First-principles data

Q: What does ωB97M(2)//PBE0-D3(BJ) give for the gas-phase reaction V(NtBu)(OMe)3 → V(NtBu)(OMe)2 + OMe (remark: not checked against measurements)?
A: The bond dissociation enthalpy at 298 K is 377.4 kJ mol⁻¹.

Task: estimate the LAK on r2SCAN geometries result for an H atom (neighbours Zn at 1.72 Å (which has 3 O), Zn at 1.72 Å (3 O), In at 2.34 Å (5 O); nearest O at 2.64 and 2.67 Å) at an O vacancy holding one H (charge +1; as H on metal; the missing O was bonded to 2 In and 2 Zn; nearest metals Zn at 1.8 Å, Zn at 1.9 Å, In at 2.2 Å, In at 2.6 Å and Ga at 3.4 Å) in non-crystalline In–Ga–Zn oxide with [In]:[Ga]:[Zn] = 2:1:2 (remark: such values missed their lab check, which had only other elements; a learned potential made the glass).
Answer: C_Q (e²qQ/h) of ²H -0.041 MHz and asymmetry parameter η of the electric field gradient tensor 0.82